Computed values

crystal	symmetry	case	method	remark	¹¹⁵In isotropic hyperfine constant [MHz]	¹¹⁵In dipolar hyperfine coupling T (A∥ = A_iso + 2T) [MHz]
InGaZnO₄	P2/m, #10	complex formed by interstitial O and a substitutional Hf impurity at the In site (Oᵢ–Hf_{In}), Ga and Zn ordered in rows, charge 0, spin 1/2, on the In site with 6 O at a mean 2.19 Å, about Cs symmetry, nucleus: In with 6 O at 2.13 to 2.28 Å, 3.04 Å from the atom with the most spin, mean of 2 alike	HSE06	this charge is never the stable one; the isotropic part lacks core polarization	-11.4	-0.22